optB86b-vdW run on SnSSe (S-Sn-Se from the bottom) on ZrSe2 bilayer in AbC BcA stacking, stacking notation starts at the bottom, capitals mark anions, common in-plane lattice imposed on the layers (remark: not checked against measurements; rough, as the gap is nearly or fully closed; sensitive to the choice of valence shells) finished: stacking energy relative to AbC AbC = 27.06 meV per unit cell, vertical distance between the nearest atomic planes of adjacent layers = 3.047 Å
r2SCAN+rVV10 run on parallel bilayer of CdI2-type ZnBr2 on ZrSe2 with its upper layer shifted 7/12 of the cell's long diagonal from AbC CaB stacking, AbC AbC at 1/3, sites lettered bottom first, anions capitalized, common strained lattice (remark: not checked against measurements) finished: stacking energy relative to AbC AbC = 14.98 meV per unit cell, vertical distance between the nearest atomic planes of adjacent layers = 3.309 Å, electrostatic potential difference (vacuum above minus vacuum below) = 68.8 mV
r2SCAN+rVV10 run on a bilayer of SnSSe (S-Sn-Se from the bottom) on SnS2 midway between AbC AbC and AbC BcA stacking, sites lettered from the bottom, anions in capitals, strained to a common lattice (remark: not checked against measurements) finished: stacking energy relative to AbC AbC = 21.16 meV per unit cell, vertical distance between the nearest atomic planes of adjacent layers = 3.197 Å, electrostatic potential difference (vacuum above minus vacuum below) = 302.0 mV
r2SCAN+rVV10 run on a bilayer of PtSSe (Se-Pt-S from the bottom) on ZrS2 in AbC BcA stacking, sites lettered from the bottom, anions in capitals, strained to a common lattice (remark: not checked against measurements) finished: stacking energy relative to AbC AbC = 16.35 meV per unit cell, vertical distance between the nearest atomic planes of adjacent layers = 3.148 Å, electrostatic potential difference (vacuum above minus vacuum below) = -657.8 mV, interlayer shear frequency ωS in the rigid-layer model = 14.1 cm^-1, out-of-plane rigid-layer mode frequency = 32.8 cm^-1, electron transfer from the bottom layer to the top layer = -2.13 ×10¹² cm⁻²